Simulation summary

- HgCu2CaCl6 in R-3, rhombohedral, temperature: 300: PET-OMAD, anharmonic (SCPH) (on a structure that the potential relaxed and DFT didn't) MLIP-based SCPH lowest static phonon frequency of the superlattice at 300 K 20 cm⁻¹, static ω of the softest cell-doubling phonon (T = 300 K, SCPH, ML potential) 26 cm⁻¹, static-limit frequency of the softest q = 0 optical phonon (if polar) at 300 K from SCPH with a machine-learned force field 38 cm⁻¹, degree of anharmonicity σ at 300 K from SCPH with a machine-learning potential 0.42, vibrational free energy at 300 K from SCPH with a machine-learned potential -48.2 meV atom⁻¹, temperature above which the structure is dynamically stable by SCPH with a machine-learning interatomic potential 0.0 K
- SrCu2Si2 in I4/mmm, element: Cu: r²SCAN mean screening shift of the Cu 2p3/2 core level -0.06 eV
- InMg2Li2 in P4/mbm, tetragonal: r²SCAN magnetization M 0.0 μ_B/atom
- VUTlO6 in P2_1/c, monoclinic: r²SCAN ε∞ 4.44, lowest optical phonon frequency ω_opt(Γ) 20 cm⁻¹, max. Gamma-point phonon frequency (incl. LO/TO splitting) 1016 cm⁻¹, maximum principal value of the vanadium Born effective charge tensor 7.27 e, largest principal refractive index 2.19
- SrAsBr in P2_1/m, monoclinic, gap: HSE06, wavelength: 589, thickness: 500: r²SCAN+rVV10 with independent particles and HSE06's gap, where absorption reaches 1 per μm (remark: 1.51 eV above the gap) photon energy at which the absorption coefficient reaches 1 μm⁻¹ 2.16 eV
- Ge2TeI2 in R-3m, rhombohedral: rev-vdW-DF2 D_calc 5.43 g cm⁻³, energy relative to the most stable decomposition products 23 meV atom⁻¹
- ordered BiBr0.5Cl0.5 in Cm, monoclinic: HSE calculated Eg 1.1 eV
- potassium tetrathiovanadate(V) in I-43m, cubic: r²SCAN+rVV10 D_calc 2.27 g cm⁻³, energy relative to the most stable decomposition products 54 meV atom⁻¹, atomisation energy per atom 3.84 eV/atom
- ReO2F in Imma, orthorhombic, wavelength: 633, thickness: 10: r²SCAN, for the best-conducting or the mean polarisation lowest plasmon energy for the electric field along the most conductive direction or averaged over directions 3.21 eV
- Pd5Tl2Se6 in P-3m1, trigonal, element: Pd: r²SCAN, with a core hole average Pd 3d5/2 core-electron binding energy (CEBE) in the core-hole approach 336.34 eV, span of 3d5/2 XPS binding energies over all palladium sites 1.08 eV
- RbAuBr3 in C2/m: r²SCAN+rVV10 (remark: or more) m*e along the heaviest axis 50 m0
- PtSrLi in Pnma, orthorhombic: r²SCAN average C_abs/V of a small sphere in water (λ = 700–1350 nm) 12.3 μm² per μm³, average C_abs/V of a small sphere in water (λ = 400–700 nm) 22.3 μm² per μm³
- InTi4B2C2 in R3m, rhombohedral: r²SCAN energy relative to the most stable decomposition products 30 meV atom⁻¹, Fermi-level density of states 0.19 per eV per atom
- mercury oxide in P6_3mc, hexagonal: rev-vdW-DF2 magnetization M 0.0 μ_B/atom
- Pd4S in P-421c: r²SCAN+rVV10 formation energy -0.2 eV/atom; vs experiment: formation enthalpy -16.5 kcal/mol, or -0.143 eV/atom (298 K)
- LiSiBO4 in R-3: r²SCAN+rVV10 D_calc 1.67 g cm⁻³, atomisation energy per atom 6.01 eV/atom
- SrBi2Sb2O9 in I4/mmm: HSE calculated minimum direct band gap 3.05 eV
- Y2LaGe in Cmcm, orthorhombic: r²SCAN magnetization M 0.6 μ_B/atom
- Pd4LaNa in F-43m, cubic: r²SCAN formation energy -0.6 eV/atom
- TlSr in Pm-3m, cubic: anisotropic Eliashberg theory in PBEsol critical temperature within the anisotropic Migdal–Eliashberg formalism 1.0 K
- rock-salt calcium sulphide: r²SCAN+rVV10 calculated Eg 2.7 eV; vs experiment: band gap 4.4 eV (indirect)
- TiAlRbO4 in P2_1, monoclinic: r²SCAN D_calc 2.88 g cm⁻³, energy relative to the most stable decomposition products 7 meV atom⁻¹, atomisation energy per atom 5.96 eV/atom
- HgK2Se2 in I4/mmm, tetragonal: r²SCAN+rVV10 calculated Eg 1.9 eV
- beta-strontium carbodiimide in R-3m, rhombohedral: r²SCAN frequency of the highest optical mode at q = 0 neglecting LO–TO splitting 2040 cm⁻¹, dominant Raman peak position (120–400 cm⁻¹ window) 233 cm⁻¹, Raman efficiency of the most intense line between 120 and 400 cm⁻¹ 437.6 10⁻⁹ per cm and steradian, combined scattering efficiency of all Raman peaks from 120 to 400 cm⁻¹ (longitudinal optical phonons omitted) 437.6 10⁻⁹ per cm and steradian, peak area of the strongest Raman mode in the 120–400 cm⁻¹ region normalized to the area of the entire spectrum 79 %